Calculated properties

When zincochromite (zinc chromite) (biaxial ε∥ = +1.2%, (001) plane) is calculated with LDA+U (remark: not the ground state), the theoretical band gap is 2.4 eV.